Calculated properties

Crystal; Space group; System; Functional; Remark; WF [eV]
TaCo2Ni; I-4m2; (100) surface, 9.0 Å film; r²SCAN; doubtful; 4.42